r2SCAN+rVV10 predicts that Ag2TeSe (Cm) has an interband imaginary permittivity ε″ at 3 eV of 12 and an interband imaginary permittivity ε″ at 5 eV of 7.7.